Crystal & Space group & Case & Functional & Result \\
\hline
Ti3GeC2 & P63/mmc & C 1s core level, reference: graphite, in space group 194 & DFT (r2SCAN) & binding energy from the Fermi level 281.89 eV; binding energy shift -2.51 eV; initial state part of the shift -1.26 eV; screening part of the shift -1.25 eV \\
Ir$_{3}$LaP$_{2}$ & #12 & Ir 4f level, reference: iridium, in space group 225 & DFT (r2SCAN) & binding energy from the Fermi level 60.49 eV; binding energy shift -0.31 eV; initial state part of the shift -0.56 eV; screening part of the shift 0.25 eV \\
orthorhombic Cu$_{2}$GeSe$_{3}$ & - & Ge 3d5/2 level & hybrid DFT (HSE06) & binding energy from the Fermi level 30.15 eV \\
Co$_{6}$Nb$_{7}$ μ phase & - & Nb 3d level, reference: niobium, in space group 229 & DFT (r2SCAN) & binding energy from the Fermi level 202.78 eV; binding energy shift 0.48 eV; initial state part of the shift 0.48 eV; screening part of the shift 0.00 eV \\
Ta2CN & P4/mmm & N 1s core level & hybrid DFT (HSE06) & binding energy from the Fermi level 398.00 eV \\
Nb$_{2}$Se$_{3}$ & #11 & Nb 3d level, reference: niobium, in space group 229 & DFT (r2SCAN) & binding energy from the Fermi level 203.49 eV; binding energy shift 1.19 eV; initial state part of the shift 1.34 eV; screening part of the shift -0.15 eV \\